{"formula": "211 MAX phase vanadium aluminium carbide", "case": "cadmium on the aluminum site (Cd_Al), 1-in-8 replacement", "xc": "HSE06", "density of states within about 0.4 eV of the Fermi level [states/eV per atom]": 0.422}
{"formula": "ZrO2", "sg": "P42/nmc", "case": "Au substituting for Zr, 1 in 16", "xc": "HSE03", "remark": "doubtful", "calculated widest gap near the Fermi level [eV]": 1.798, "expt.": "undoped ZrO2 (tetragonal, P42/nmc): band gap = 5.8 eV"}
{"formula": "rhombohedral InCdAsS", "sg": "No. 160", "case": "(11-20) surface plane, 12.7 Å thick film", "xc": "r2SCAN+SOC", "remark": "doubtful: it includes the strain energy of another functional's geometry", "surface energy [J/m²]": 0.49}
{"formula": "hexagonal AlPtHf", "sg": "No. 189", "xc": "GGA-PBEsol", "remark": "doubtful: the cells may differ in a second way, such as a distortion that only some of them made, so their differences needn't come from the stated change", "density of states within about 0.4 eV of the Fermi level [states/eV per atom]": 0.344}
{"formula": "trigonal Ga2CrS4", "sg": "No. 164", "case": "two-dimensional crystal, 1-layer", "xc": "rVV10", "mean distance to the nearest neighbour [Å]": 2.332, "height between the outermost atoms [Å]": 9.067, "lattice constant a [Å]": 3.670}
{"formula": "rhombohedral AlNiCo2", "sg": "No. 160", "case": "(11-20) surface plane, 5.1 Å thick film", "xc": "GGA-PBEsol", "mean distance to the nearest neighbour [Å]": 2.354, "distance between the film's outermost nuclei [Å]": 4.363, "shortest distance between two atoms [Å]": 2.309}
{"formula": "orthorhombic Zn2Au2Ti", "sg": "No. 63", "case": "(001) surface plane, 6.5 Å thick film", "xc": "GGA-PBEsol", "surface energy [J/m²]": 1.42}
{"formula": "monoclinic InSrClBr2", "sg": "No. 11", "case": "(010) surface plane, 14.1 Å thick film", "xc": "r2SCAN+SOC", "surface energy [J/m²]": 0.21}
{"formula": "orthorhombic Zn3Cd2S2Se3", "sg": "No. 44", "xc": "GGA-PBEsol", "lowest optical phonon at the zone centre (negative if imaginary) [cm⁻¹]": 34.27}
{"formula": "Mn2Fe2Co", "sg": "R-3m", "case": "(10-11) surface, 8.4 Å film", "xc": "r²SCAN", "remark": "doubtful: the cell isn't fully relaxed", "net magnetic moment [μB per atom]": 2.11}
{"formula": "cubic perovskite strontium ferrate(IV)", "case": "magnesium on the strontium site (Mg_Sr), 1-in-7 replacement", "xc": "GGA-PBEsol", "substitution energy [eV]": 2.70}
{"formula": "orthorhombic ZnHgSSe", "sg": "No. 17", "case": "(110) surface plane, 16.3 Å thick film", "xc": "AM05", "surface energy [J/m²]": 0.27}